DFT results

When a (001) superlattice of perovskite BaTiO3 and BaSnO3 (2 and 2 cation planes in turn, stress-free, space group Amm2, pseudocubic axes a ≤ b) is calculated with PBEsol on r²SCAN+rVV10 geometries (remark: not checked against measurements), the ⟨Z*<sub>aa</sub>⟩ of Sn is 4.45 e, the average Z*<sub>bb</sub>(Sn) is 4.45 e, the Born effective charge along c averaged over all Sn ions is 5.02 e, the ⟨Z*<sub>aa</sub>⟩ of O is -2.59 e, the average Z*<sub>bb</sub>(O) is -2.59 e and the Born effective charge along c averaged over all O ions is -2.73 e.